Compound; Symmetry; System; Method; Remark; Result
reaction Rh(Cp)* → Rh(cyclo[CCHCHCHCH])* + H* on Si-terminated MnP-type RhSi(011) (axes b < a < c); -; -; harmonic transition-state theory on RPBE//rev-vdW-DF2; the barrier may be too low, as DFT didn't follow the whole path; "log10 of the forward rate constant in s⁻¹ (200 °C) -8.1; log10 of the forward rate constant in s⁻¹ (300 °C) -4.5; log10 of the forward rate constant in s⁻¹ (400 °C) -2.0; log10 of the backward rate constant in s⁻¹ (300 °C, per site at unit coverages) 2.8"
Co at the Σ3 (112)[1-10] symmetric tilt grain boundary in fcc Cu; -; substituting for Cu 2.5 Å from the boundary plane, one solute atom per 0.63 nm²; DFT (r2SCAN); this method missed its lab check; segregation energy from a substitutional site in bulk Cu (negative if bound) 0.04 eV
monoclinic HfO2; P21/c; interstitial Ta, charge 0, spin 1/2, about C1 symmetry; r²SCAN on HSE06 geometries; -; "net spin on all the Hf atoms 0.37 electrons; net spin on all the O atoms 0.27 electrons; net spin on all the Ta atoms 0.37 electrons"
Cu + Br dissociation channel of the isolated CuBr molecule; -; -; CCSD(T)//ωB97X-D3(BJ); "not checked against measurements; includes a large, rough spin-orbit shift"; bond dissociation energy at 0 K 3.28 eV
wurtzite ZnO; P63mc; F on O's site next to a vacancy of Zn, charge +1, spin 1, about Cs symmetry, nucleus: Zn with 4 O at 1.94 to 2.01 Å, 2.01 Å from the atom with the most spin, mean of 2 alike, the higher in isotropic coupling's size of 2 such; r²SCAN on HSE06 geometries; -; "quadrupole coupling eQVzz/h of ⁶⁷Zn 13.2 MHz; net spin on the atom (in its Voronoi cell) 0.013 electrons"
the product complex of the gas-phase ligand exchange VOCl3 + Al(CH3)3 → VO(CH3)Cl2 + Al(CH3)2Cl; -; singlet; ωB97X-D3(BJ); -; "V-Cl distance (bond that the reaction breaks) 3.63 Å; V-Cl Mayer bond order (bond that the reaction breaks) 0.06; Al-C distance (bond that the reaction breaks) 3.82 Å; Al-C Mayer bond order (bond that the reaction breaks) 0.00; V-C distance (bond that the reaction forms) 1.96 Å; V-C Mayer bond order (bond that the reaction forms) 1.17"
P21/c ZrO₂ with 6.25% of the cations replaced by Si; -; coherent with the (001) plane of the polar phase at -3% biaxial strain, in its own most stable orientation, one SQS supercell (Zr₃₀Si₂O₆₄); DFT (LDA); not checked against measurements; "shortest edge of the pseudocubic cell 4.854 Å; middle edge of the pseudocubic cell 5.080 Å; longest edge of the pseudocubic cell 5.352 Å"
hydrolytic cleavage of the Si–O bond in a Si(OH)₃-OGe(OH)₃ cluster representing the oxide of SiGe in water; -; extra explicit H2O: 3, medium: pure water, mechanism: associative; r²SCAN-D4/SMD//B3LYP-D4; this method missed its lab check; "Gibbs energy of the reactant complex relative to the separated reactants (25 °C) -5.2 kJ/mol; Gibbs energy of the first intermediate relative to the separated reactants (adduct, 25 °C) 47.9 kJ/mol; Gibbs energy of the second transition state relative to the separated reactants (2 H transfers, 25 °C) 60.7 kJ/mol; Gibbs energy of the second intermediate relative to the separated reactants (adduct, 25 °C) 58.3 kJ/mol; Gibbs energy of the third intermediate relative to the separated reactants (adduct, 25 °C) 55.2 kJ/mol; Gibbs energy of the product complex relative to the separated reactants (25 °C) 4.5 kJ/mol"
aqueous-phase Si–Br cleavage through HF attack on a Si(SiH₃)₃–Br cluster representing silicon after halogen etching; -; 1 further explicit water, etchant at 1 mol/L, associative path; PBE0-D3(BJ)/SMD//B3LYP-D4; this method missed its lab check; "Gibbs energy of the reactant complex relative to the separated reactants (25 °C) 33.9 kJ/mol; Gibbs energy of the first transition state relative to the separated reactants (Si-F forms and H transfer, 25 °C) 41.9 kJ/mol; Gibbs energy of the intermediate relative to the separated reactants (adduct, 25 °C) 42.3 kJ/mol; Gibbs energy of the product complex relative to the separated reactants (25 °C) 31.0 kJ/mol"
α-aluminum(III) oxide; -; fluorine–carbon defect pair (F_O–C_Al), charge 0, C1 symmetry, local vibrational mode: the 2nd highest of 2; DFT (r2SCAN); "its lab check passed, but had no case like this; may lie within the host's longitudinal optical band"; "harmonic wavenumber 892 cm-1; harmonic wavenumber (¹⁸O in place of ¹⁶O at a nearby O) 887 cm-1"
gas-phase dissociative electron attachment e⁻ + GaBr3(OMe2) → GaBr2(OMe2)⁻ (as loosely held pieces) + Br; -; -; ωB97M-V//ωB97X-D3(BJ); not checked against measurements; thermochemical threshold energy at 0 K 0.99 eV
bare Cu2O(111); -; ordered monolayer of the carboxylic acid C7H6O2 (R-COOH → RCOO* + H*, R = phenyl, H* on a surface anion), 4.84 molecules per nm², 3 per cell; optB88-vdW on rev-vdW-DF2 geometries; "not checked against measurements; a non-stoichiometric surface may be more stable; not every molecule is bonded to the surface; protons moved, so the layer isn't quite the equation's product; includes a rearrangement of the surface"; reaction energy per molecule (from the uncoated surface and the gas, negative if favourable) -1.81 eV
AlN(0001), with NH2 on three in four of the top Al atoms and NH3 on the rest; -; reaction N-H* + MoOF4 → N-MoF4(OH)*, 1.00 nm² cell; r²SCAN+rVV10; "not checked against measurements; other bonds change too; the polar slab has an unscreened field"; reaction energy (from the separated reactants to the adsorbed products, with the surface annealed) -1.24 eV
wurtzite AlN with Sr on 25% of the cation sites and Ti on 25% of the cation sites; -; stress-free, one quasi-random Al24Sr12Ti12N48 cell; r²SCAN+rVV10; -; "mean Born effective charge of N (perpendicular to c) -2.83 e; mean Born effective charge of N (along c) -2.88 e"
amorphous Ga2O3; -; "Ga atom (neighbours O at 1.88, 1.88, 1.89, 1.94 and 2.20 Å; nearest metal Ga at 3.05 Å; 3.13 Å from the defect) at interstitial H (charge +1; as a hydroxyl; nearest metals Ga at 2.3 Å, Ga at 2.4 Å, Ga at 2.5 Å, Ga at 2.7 Å and Ga at 3.1 Å)"; LAK ΔSCF on r²SCAN geometries; "not checked against measurements; a learned potential made the glass; without the cell's charged background, about 0.2 eV higher per unit of positive charge"; core-level Ga 2p binding-energy shift (relative to its element's mean in the defect-free film) 0.10 eV
clean (110)-oriented RuAl surface; -; "surface Ru atom (bonded to 6 Al and 4 Ru, and to Br of the adsorbate; level with the adsorbate-free surface's top heavy atom; one of 3 alike) beside reacted SiBr4 (split into BrSi (on Ru), 2 × Br (on Al and Ru) and Br (on Ru)), adsorbate coverage of 1.00 per nm²"; PBEsol ΔSCF on r²SCAN+rVV10 geometries; "its lab check passed, but had no case like this; its calibration, in a metal, may not carry over; other products may be lower"; core-level Ru 3d5/2 binding energy (from the Fermi level, calibrated to one measured line) 278.74 eV